Computed values

Ti(CH3)2Cl2/γ-TiAl(110) (Al-terminated)
functional: rev-vdW-DF2
shortest bond from adsorbate Ti to surface Ti: 2.71 Å
shortest bond from adsorbate Ti to surface Al: 2.73 Å
shortest bond from adsorbate C to surface Al: 2.15 Å
shortest bond from adsorbate Cl to surface Al: 2.37 Å
Ti-C bond length within the adsorbate: 2.34 Å
Ti-Cl bond length within the adsorbate: 2.46 Å